Calculated properties

[DFT-PBEsol] orthorhombic Zn2HgPbTe4 (No. 25), neutral native lead interstitial (Pb_i), 32-atom simulation cell, with respect to the elemental phases: energy of formation = 1.05 eV
[DFT (LDA)] In2Ga3As4Sb (I-4m2), neutral Li interstitial, 30-atom cell, from the pure elements (remark: doubtful: it includes the strain energy of another functional's geometry): energy of formation = -0.20 eV
[hybrid DFT (HSE06)] Pt5AlSn (P4/mmm), neutral Pt vacancy (11-fold site), 28-atom cell, from the pure elements (remark: doubtful: it includes the strain energy of another functional's geometry): energy of formation = 1.65 eV
[DFT (r2SCAN)] Hf4GaC2Se (P-6m2), neutral Hf vacancy (site 1 of 2), 32-atom cell, from the pure elements: energy of formation = 3.88 eV
[r²SCAN+rVV10] Sn4Ge3Si9 (Pm), neutral Ge vacancy (next to 2 Ge, 1 Si and 1 Sn), 32-atom cell, from the pure elements (remark: doubtful): energy of formation = 1.85 eV
[r²SCAN+rVV10] Mn2SnS6 (C2/m), neutral Mn interstitial, 27-atom cell, from the pure elements: energy of formation = -1.44 eV
[DFT (r2SCAN)] rhombohedral Nb3N2 (No. 167), neutral hydrogen interstitial (H_i), supercell of 40 atoms, under niobium-rich conditions: energy of formation = 0.09 eV
[BEEF-vdW] tetragonal ZnPd5Hf (No. 123), neutral zinc-on-hafnium antisite defect (ZnHf), 28-atom simulation cell, with respect to the elemental phases (remark: doubtful: it includes the strain energy of another functional's geometry): energy of formation = 2.21 eV